B3LYP-D4/C-PCM predicts that the first transition state in the aqueous cleavage of the Ge-O bond of Ge(OH)3-OH by F⁻ (3 further explicit waters, etchant at 1 mol/L, associative path; at this point: Ge-F forms) has an angle between the forming bond and the bond to the leaving group of 82 degrees.